When α-quartz SiO2(10-10) with 7.6 vicinal silanols per nm², after adsorbing 6.1 HF per nm² (simulation cell with a 1.31 nm² cross-section parallel to the surface) is calculated with r2SCAN+rVV10, the number of severed backbonds in the slab cell is 0.